Computed values

gaseous TiCp2Cl, name: chlorobis(cyclopentadienyl)titanium | binary-encounter-Bethe (BEB) theory on G0W0 levels//ωB97X-D3(BJ) (remark: not checked against measurements) | σ_max (total electron-impact ionization) 31.7 Å² | electron energy E_max at peak ionization cross section 71 eV
gaseous Ge(CH2Ph)Cl3, name: (benzyl)trichlorogermane | binary-encounter-Bethe (BEB) theory on Hartree-Fock orbitals with an ωB97M-V threshold (remark: this method missed its lab check) | σ_max (total electron-impact ionization) 26.0 Å²
gaseous NH2I, name: iodoamine | binary-encounter-Bethe (BEB) theory on G0W0 levels//ωB97X-D3(BJ) (remark: this method missed its lab check) | σ_max (total electron-impact ionization) 8.19 Å²
gaseous Fe(CO)4(N2), name: tetracarbonyl(dinitrogen)iron | binary-encounter-Bethe (BEB) theory on G0W0 levels//ωB97X-D3(BJ) (remark: not checked against measurements) | σ_max (total electron-impact ionization) 18.6 Å² | electron energy E_max at peak ionization cross section 98 eV
gaseous CdCl2, name: cadmium dichloride | binary-encounter-Bethe (BEB) theory on G0W0 levels//ωB97X-D3(BJ) (remark: this method missed its lab check) | σ_max (total electron-impact ionization) 11.1 Å²
gaseous GeMe3(OAc), name: (acetato)trimethylgermane | binary-encounter-Bethe (BEB) theory on Hartree-Fock orbitals with an ωB97M-V threshold (remark: this method missed its lab check) | σ_max (total electron-impact ionization) 18.6 Å²
gaseous Al(SiH3)Cl2, name: dichloro(silyl)aluminium | binary-encounter-Bethe (BEB) theory on G0W0 levels//ωB97X-D3(BJ) (remark: this method missed its lab check) | σ_max (total electron-impact ionization) 14.2 Å²
gaseous Ga(NCO)3, name: tris(isocyanato)gallium | binary-encounter-Bethe (BEB) theory on G0W0 levels//ωB97X-D3(BJ) (remark: this method missed its lab check) | σ_max (total electron-impact ionization) 15.8 Å²